DFT results

* monoclinic CaAu2P (Cm): PET-OMat-S (machine-learned potential) lowest Γ-point phonon frequency excluding acoustic modes (imaginary reported as negative) 46.85 cm^-1
* tetragonal SrGaAlTe4 (P4/nbm): r²SCANh calculated energy gap 1.7 eV
* monoclinic LuInF4 (C2/c): PET-MAD-S 1.6 (machine-learned potential) (remark: without LO-TO splitting) highest phonon wavenumber at q = 0 (without LO–TO splitting) 539 cm^-1
* rhombohedral Ga7PAs6 (R3m): PBEsol heat of formation -0.3 eV per atom
* Ba4In5GaSi2 (Imm2): r2SCAN (remark: doubtful: two programs disagree under PBEsol) calculated density 5.298 g/cc, average bond length from Ga to its 3 closest atoms 2.617 Å
* In4Se3S (Cm): r²SCAN+D3(BJ) harmonic average of the effective mass of holes over crystal directions 0.264 m_0
* tetragonal ordered Mg0.5Cd0.5Sc4Zr (I4/mmm), -0.8% biaxial strain in the (110) plane: PET-OMat-S (machine-learned potential) energy relative to the unstrained structure 0.872 meV atom⁻¹, mean in-plane normal stress in the tension-positive convention -0.754 GPa
* rhombohedral Cd7Se3Te4 (R3m): rMS-RPBEl (remark: doubtful: it includes the strain energy of another functional's geometry) heat of formation -0.5 eV per atom
* orthorhombic ordered ZnSe0.25Te0.75 (Pmm2): r²SCAN+D4 calculated energy gap 1.6 eV
* body-centered cubic vanadium metal, -1.5% uniaxial strain along [111]: r2SCAN (remark: doubtful: the average over energy may be far from the value at the Fermi level itself, and can even change the other way) mean density of states in a window of roughly ±0.2 eV centred on E_F 1.681 states/eV per atom
* MoRh2 (Immm): r²SCAN-L heat of formation -0.2 eV per atom
* tetragonal ZnAl2SnN4 (I-4): r2SCAN lowest Γ-point phonon frequency excluding acoustic modes (imaginary reported as negative) 173.6 cm^-1, direction-averaged lattice contribution to the thermal conductivity at room temperature 51.68 W m-1 K-1, κ_ph(300 K) perpendicular to the c axis 51.69 W m-1 K-1, orientation-averaged phonon thermal conductivity at room temperature for isotopically pure material 55.57 W m-1 K-1
* tetragonal Ba2AgCuTe2F2 (P-4m2), at 3 GPa: HSE06 calculated min. direct gap 2.300 eV
* NiAs-type MgSe (P63/mmc): r2SCAN lattice parameter a 3.841 Å, c lattice constant 6.404 Å, calculated density 4.192 g/cc, average nearest-neighbor distance 2.735 Å; vs experimental value: MgSe (cubic): density = 4.2 g/cm³
* orthorhombic TiVSn2O8 (Immm): PBEsol heat of formation -2.2 eV per atom
* In2AlBi3 (Cm): PBEsol lowest Γ-point phonon frequency excluding acoustic modes (imaginary reported as negative) 19.95 cm^-1